r²SCAN predicts that a neutral vanadium-on-Ti antisite in BaTiV2O8 (C2/m) (48-atom simulation cell) has an average outward displacement of the defect's nearest neighbors of -0.036 Å and a greatest distance moved by any host atom of 0.065 Å.

r²SCAN predicts that the neutral Va_W defect (site 1 of 2) in ordered W0.5Mo0.5 (P4/nmm) (32-atom simulation cell) has an average outward displacement of the defect's nearest neighbors of -0.022 Å and a greatest distance moved by any host atom of 0.027 Å.

r2SCAN+D3(BJ) predicts that the neutral Va_Pt defect (next to 2 S, 3 Se and 1 Te) in Pt5S2Se6Te2 (Cm) (30-atom simulation cell) has an average outward displacement of the defect's nearest neighbors of 0.090 Å and a greatest distance moved by any host atom of 0.240 Å.

r²SCAN predicts that the neutral Va_Ti defect (site 2 of 3) in Ti5Hf2C2N5 (C2/m) (42-atom simulation cell) has an average outward displacement of the defect's nearest neighbors of 0.101 Å and a greatest distance moved by any host atom of 0.131 Å.

r²SCAN predicts that the neutral Va_Cu defect (site 4 of 7) in Pd2Cu13 (P-1) (30-atom simulation cell) has an average outward displacement of the defect's nearest neighbors of -0.019 Å and a greatest distance moved by any host atom of 0.063 Å.

r²SCAN gives the neutral Cu_Al defect (next to 6 Al and 4 Cu) in ZrCu5Al7 (C2) (26-atom simulation cell) an average outward displacement of the defect's nearest neighbors of -0.049 Å and a greatest distance moved by any host atom of 0.161 Å.

r²SCAN predicts that the neutral Va_Ta defect (next to 8 Ta) in Ta10Nb3 (P-1) (26-atom simulation cell) has an average outward displacement of the defect's nearest neighbors of -0.154 Å and a greatest distance moved by any host atom of 0.188 Å.

r²SCAN predicts that the neutral Si_Ta defect (site 2 of 2) in Ta2TiSi3C6 (P3m1) (36-atom simulation cell) has an average outward displacement of the defect's nearest neighbors of -0.160 Å and a greatest distance moved by any host atom of 0.235 Å.

r²SCAN predicts that the neutral Va_Ti defect (site 1 of 2) in HfTi2NbN4 (P4mm) (32-atom simulation cell) has an average outward displacement of the defect's nearest neighbors of 0.047 Å and a greatest distance moved by any host atom of 0.097 Å.

r²SCAN gives the neutral Va_K defect (13-fold site) in K2Na2SSe (P4mm) (24-atom simulation cell) an average outward displacement of the defect's nearest neighbors of -0.046 Å and a greatest distance moved by any host atom of 0.184 Å.

r²SCAN gives a neutral Hg vacancy in Cu2HgO4 (I41/amd) (28-atom cell) an average outward displacement of the defect's nearest neighbors of 0.108 Å and a greatest distance moved by any host atom of 0.121 Å.

r²SCAN predicts that the neutral Ge_Pt defect (site 3 of 3) in Pt5NiGe3 (Cm) (27-atom simulation cell) has an average outward displacement of the defect's nearest neighbors of 0.379 Å.

r²SCAN gives the neutral P_Nb defect (site 2 of 5) in ordered Ta0.375Nb0.625P (Cm) (32-atom simulation cell) an average outward displacement of the defect's nearest neighbors of 0.011 Å and a greatest distance moved by any host atom of 0.100 Å.

r²SCAN predicts that the neutral Ga_Rh defect in LaRhGa3 (I4mm) (25-atom simulation cell) has an average outward displacement of the defect's nearest neighbors of 0.068 Å and a greatest distance moved by any host atom of 0.152 Å.

r²SCAN predicts that a neutral Ir-on-V antisite in VMnIr2 (P4/mmm) (32-atom cell) (remark: doubtful) has an average outward displacement of the defect's nearest neighbors of -0.004 Å and a greatest distance moved by any host atom of 0.052 Å.

r²SCAN predicts that a neutral Ca-on-Cu antisite in quadruple perovskite CaCu3Mn4O12 (Im-3) (40-atom cell) (remark: doubtful) has an average outward displacement of the defect's nearest neighbors of 0.227 Å and a greatest distance moved by any host atom of 0.231 Å.

r²SCAN predicts that a neutral Zn vacancy (site 3 of 4) in Mg3Zn8Sn (P3m1) (36-atom cell) has an average outward displacement of the defect's nearest neighbors of -0.084 Å and a greatest distance moved by any host atom of 0.155 Å.

GGA-PBEsol predicts that the neutral As_In defect (next to 3 As and 1 P) in InAl2PAs2 (P3m1) (48-atom simulation cell) has an average outward displacement of the defect's nearest neighbors of 0.014 Å and a greatest distance moved by any host atom of 0.132 Å.

r²SCAN predicts that the neutral Va_Hf defect (site 1 of 3) in Hf5ZrN5 (C2/m) (44-atom simulation cell) has an average outward displacement of the defect's nearest neighbors of 0.068 Å and a greatest distance moved by any host atom of 0.095 Å.

r²SCAN gives the neutral Va_Cr defect (site 1 of 3) in Ti3Cr3CN5 (P3m1) (48-atom simulation cell) (remark: not the ground state) an average outward displacement of the defect's nearest neighbors of 0.071 Å and a greatest distance moved by any host atom of 0.102 Å.

r²SCAN predicts that the neutral Va_Ta defect (site 5 of 7) in Ta13Mo3 (Amm2) (32-atom simulation cell) (remark: doubtful: the result may have an error that comes from the set-up or the analysis) has an average outward displacement of the defect's nearest neighbors of -0.036 Å.

r²SCAN predicts that the neutral Va_Rh defect (next to 2 Pt, 6 Rh and 4 V) in VRh2Pt (Ama2) (32-atom simulation cell) has an average outward displacement of the defect's nearest neighbors of -0.042 Å and a greatest distance moved by any host atom of 0.084 Å.

r²SCAN gives the neutral Si_Mg defect in MgRh2Si (Fm-3m) (32-atom simulation cell) an average outward displacement of the defect's nearest neighbors of -0.102 Å and a greatest distance moved by any host atom of 0.102 Å.

r²SCAN predicts that the neutral Va_Ga defect (site 3 of 6) in Ga6AlPAs6 (R3m) (42-atom simulation cell) has an average outward displacement of the defect's nearest neighbors of -0.214 Å and a greatest distance moved by any host atom of 0.220 Å.